Simulation summary

Calculations on a two-dimensional crystal of MoSeTe (-0.75% uniaxial strain in its plane, at right angles to a shortest lattice vector) with DFT-PBE yield a calculated minimum direct band gap of 1.305 eV. With PBE+D3(BJ), we obtain for In4Se3S (space group P3m1) (-1% biaxial strain in the (0001) plane) a lattice parameter a of 3.947 Å, a unit-cell edge length c of 16.54 Å, a theoretical density of 5.419 g/cm3, a mean NN distance of 2.615 Å, a shortest Se–X distance (X in the first shell) of 2.635 Å and a maximum first-shell Se–neighbour separation r_max of 2.638 Å. Calculations on HfMoN2 (space group P-6m2) with PET-OMat-S (machine-learned potential) yield a single-crystal elastic constant C44 of 171.2 GPa, a VRH Poisson's ratio of 0.247, a longitudinal sound velocity v_l (polycrystalline) of 6.855 km s⁻¹, a shear sound speed (polycrystalline) of 3.976 km s⁻¹ and a Debye temperature Θ_D from the average sound velocity of 592.0 K. With MACE-MPA-0 (machine-learned potential), we obtain for Sn2HfTiO6 (space group Fm-3m) an atomic volume of 13 Å³ per atom. Experimentally, ZrO2 (phase not stated) has a band gap of 5.8 eV (gate oxide). Calculations on ZrO2 (space group C2/m) with DFT-PBEsol yield a calculated VBM–CBM gap of 4.4 eV. Calculations on Na2NI (space group P-6m2) with PET-MAD-S 1.6 (machine-learned potential) yield a lowest zone-centre optic mode frequency (negative when imaginary) of 28.63 cm-1. Calculations on Pb2ZrTiO6 (space group P4/mmm) (started as P4/mmm) with DFT-PBE yield an atomic volume of 14 Å³ per atom. Calculations on In7P4As3 (space group Cm) with PBE0@PBE yield a calculated minimum direct band gap of 1.471 eV.